Simulation summary

Calculations on Ba2PbSi2O10S in Pnma, #62 with r2SCAN meta-GGA yield an electrons per atom (filled shells, Ba 5p) of 6.0, a band centre from the valence band top (filled shells, Ba 5p) of -10.55 eV, an electrons per atom (filled shells, Pb 6s) of 1.7, a band centre from the valence band top (filled shells, Pb 6s) of -5.00 eV, an electrons per atom (filled shells, Pb 6p) of 1.0 and a band centre from the valence band top (filled shells, Pb 6p) of -2.47 eV.
With r2SCAN meta-GGA, we obtain for CsHgC2O6 in C2/c, #15 an electrons per atom (filled shells, Cs 5p) of 6.0, a band centre from the Fermi level (filled shells, Cs 5p) of -5.86 eV, an electrons per atom (filled shells, Hg 5d) of 9.8, a band centre from the Fermi level (filled shells, Hg 5d) of -5.62 eV, an electrons per atom (filled shells, C 2p) of 1.4 and a band centre from the Fermi level (filled shells, C 2p) of -5.98 eV.
With r2SCAN meta-GGA, we obtain for ZrTl2Si3O9 in P63/m, #176 an electrons per atom (filled shells, Tl 6s) of 1.9, a band centre from the valence band top (filled shells, Tl 6s) of -2.64 eV, an electrons per atom (filled shells, Tl 6p) of 0.5, a band centre from the valence band top (filled shells, Tl 6p) of -2.79 eV, an electrons per atom (filled shells, Zr 4d) of 1.7 and a band centre from the valence band top (filled shells, Zr 4d) of -3.49 eV.
With r2SCAN meta-GGA, we obtain for Sr2InTaO6 in C2/m an electrons per atom (filled shells, O 2p) of 5.1 and a band centre from the valence band top (filled shells, O 2p) of -1.69 eV.
Calculations on Li2Mg3Au2Cd in P-4m2 with r2SCAN meta-GGA yield an electrons per atom (filled shells, Au 5d) of 9.8, a band centre from the Fermi level (filled shells, Au 5d) of -5.00 eV, an electrons per atom (filled shells, Cd 4d) of 10 and a band centre from the Fermi level (filled shells, Cd 4d) of -9.16 eV.
With r2SCAN+rVV10, we obtain for IrLa6P2Se3 in C2/m, #12 an electrons per atom (filled shells, La 5d) of 2.0, a band centre from the Fermi level (filled shells, La 5d) of -2.99 eV, an electrons per atom (filled shells, La 4f) of 0.2, a band centre from the Fermi level (filled shells, La 4f) of -2.45 eV, an electrons per atom (filled shells, Ir 5d) of 8.1 and a band centre from the Fermi level (filled shells, Ir 5d) of -2.65 eV.
With r2SCAN+rVV10, we obtain for MoW3Te2Se4S2 in P3m1, #156 an electrons per atom (filled shells, W 5d) of 5.0, a band centre from the valence band top (filled shells, W 5d) of -3.43 eV, an electrons per atom (filled shells, Mo 4d) of 5.2, a band centre from the valence band top (filled shells, Mo 4d) of -3.37 eV, an electrons per atom (filled shells, Te 5s) of 1.8 and a band centre from the valence band top (filled shells, Te 5s) of -11.45 eV.
Calculations on Ba4IrAg in C2/c with r2SCAN meta-GGA yield an electrons per atom (filled shells, Ba 5p) of 6.0, a band centre from the Fermi level (filled shells, Ba 5p) of -14.23 eV, an electrons per atom (filled shells, Ir 5d) of 8.8, a band centre from the Fermi level (filled shells, Ir 5d) of -1.79 eV, an electrons per atom (filled shells, Ag 4d) of 9.9 and a band centre from the Fermi level (filled shells, Ag 4d) of -5.03 eV.
Calculations on Ga2InAu8 in C2/m, #12 with r2SCAN meta-GGA yield an electrons per atom (filled shells, Ga 4s) of 1.4, a band centre from the Fermi level (filled shells, Ga 4s) of -6.94 eV, an electrons per atom (filled shells, Ga 4p) of 2.4 and a band centre from the Fermi level (filled shells, Ga 4p) of -4.33 eV.
Calculations on Zn3AgSr2Ge4 in P-4m2, #115 with r2SCAN meta-GGA yield an electrons per atom (filled shells, Ag 4d) of 9.8, a band centre from the Fermi level (filled shells, Ag 4d) of -5.09 eV, an electrons per atom (filled shells, Zn 3d) of 10, a band centre from the Fermi level (filled shells, Zn 3d) of -7.55 eV, an electrons per atom (filled shells, Ge 4s) of 1.7 and a band centre from the Fermi level (filled shells, Ge 4s) of -8.35 eV.
Calculations on AuNi2Sc3 in P4/mmm, #123 with r2SCAN meta-GGA yield an electrons per atom (filled shells, Sc 3d) of 1.9, a band centre from the Fermi level (filled shells, Sc 3d) of -2.17 eV, an electrons per atom (filled shells, Ni 3d) of 8.9, a band centre from the Fermi level (filled shells, Ni 3d) of -2.08 eV, an electrons per atom (filled shells, Au 5d) of 9.6 and a band centre from the Fermi level (filled shells, Au 5d) of -5.29 eV.
Calculations on Zr2CuAs in Amm2 with r2SCAN meta-GGA yield an electrons per atom (filled shells, As 4p) of 3.9 and a band centre from the Fermi level (filled shells, As 4p) of -4.25 eV.
Calculations on VNaCs2H6 in P-3m1, #164 with r2SCAN meta-GGA yield an electrons per atom (filled shells, Cs 5p) of 6.0, a band centre from the valence band top (filled shells, Cs 5p) of -8.60 eV, an electrons per atom (filled shells, V 3d) of 3.6, a band centre from the valence band top (filled shells, V 3d) of -1.07 eV, an electrons per atom (filled shells, H 1s) of 1.5 and a band centre from the valence band top (filled shells, H 1s) of -2.15 eV.
Calculations on K2PbZrS4 in P2/m with r2SCAN+rVV10 yield an electrons per atom (filled shells, S 3p) of 4.9 and a band centre from the valence band top (filled shells, S 3p) of -2.74 eV.
With r2SCAN meta-GGA, we obtain for double perovskite calcium magnesium tungstate an electrons per atom (filled shells, W 5d) of 3.1, a band centre from the valence band top (filled shells, W 5d) of -3.92 eV, an electrons per atom (filled shells, O 2p) of 5.1 and a band centre from the valence band top (filled shells, O 2p) of -1.80 eV.
Calculations on Al2VTi in P4/mmm, #123 with r2SCAN meta-GGA yield an electrons per atom (filled shells, Ti 3d) of 3.0, a band centre from the Fermi level (filled shells, Ti 3d) of -1.49 eV, an electrons per atom (filled shells, V 3d) of 4.0, a band centre from the Fermi level (filled shells, V 3d) of -1.87 eV, an electrons per atom (filled shells, Al 3p) of 2.4 and a band centre from the Fermi level (filled shells, Al 3p) of -3.37 eV.
Calculations on Al2Hf in I41/amd, #141 with r2SCAN meta-GGA yield an electrons per atom (filled shells, Hf 5d) of 3.4, a band centre from the Fermi level (filled shells, Hf 5d) of -2.41 eV, an electrons per atom (filled shells, Al 3p) of 2.1 and a band centre from the Fermi level (filled shells, Al 3p) of -3.62 eV.
With r2SCAN meta-GGA, we obtain for MnZr2Sc in I4/mmm, #139 an electrons per atom (filled shells, Sc 3d) of 1.8, a band centre from the Fermi level (filled shells, Sc 3d) of -1.19 eV, an electrons per atom (filled shells, Zr 4d) of 3.3, a band centre from the Fermi level (filled shells, Zr 4d) of -1.19 eV, an electrons per atom (filled shells, Mn 3d) of 5.5 and a band centre from the Fermi level (filled shells, Mn 3d) of -2.91 eV.
With r2SCAN+rVV10, we obtain for AuTaTe5 in Cmcm an electrons per atom (filled shells, Te 5p) of 4.2 and a band centre from the Fermi level (filled shells, Te 5p) of -3.34 eV.
Calculations on ordered PbBr0.5Cl1.5 in P3m1, #156 with r2SCAN+rVV10 yield an electrons per atom (filled shells, Pb 6s) of 2.0, a band centre from the valence band top (filled shells, Pb 6s) of -6.04 eV, an electrons per atom (filled shells, Pb 6p) of 1.3, an electrons per atom (filled shells, Br 4p) of 5.4, a band centre from the valence band top (filled shells, Br 4p) of -1.39 eV and an electrons per atom (filled shells, Cl 3p) of 5.5.
With r2SCAN meta-GGA, we obtain for Co3Ti4 in R-3, #148 an electrons per atom (filled shells, Ti 3d) of 3.0, a band centre from the Fermi level (filled shells, Ti 3d) of -2.05 eV, an electrons per atom (filled shells, Co 3d) of 7.8 and a band centre from the Fermi level (filled shells, Co 3d) of -2.58 eV.
Calculations on C10H6Cl2O2 in P212121, #19 with r2SCAN+rVV10 yield an electrons per atom (filled shells, C 2p) of 2.7, a band centre from the valence band top (filled shells, C 2p) of -5.38 eV, an electrons per atom (filled shells, H 1s) of 0.6, a band centre from the valence band top (filled shells, H 1s) of -6.61 eV, an electrons per atom (filled shells, O 2p) of 4.6 and a band centre from the valence band top (filled shells, O 2p) of -5.83 eV.
With r2SCAN meta-GGA, we obtain for YScPd2Bi2 in Pm an electrons per atom (filled shells, Bi 6s) of 1.6, a band centre from the valence band top (filled shells, Bi 6s) of -11.71 eV, an electrons per atom (filled shells, Bi 6p) of 3.8 and a band centre from the valence band top (filled shells, Bi 6p) of -3.28 eV.
Calculations on La4AsP2O in Cmcm, #63 with r2SCAN+rVV10 yield an electrons per atom (filled shells, La 5d) of 1.8, a band centre from the Fermi level (filled shells, La 5d) of -3.06 eV, an electrons per atom (filled shells, La 4f) of 0.2, a band centre from the Fermi level (filled shells, La 4f) of -2.53 eV, an electrons per atom (filled shells, As 4s) of 1.6 and a band centre from the Fermi level (filled shells, As 4s) of -10.27 eV.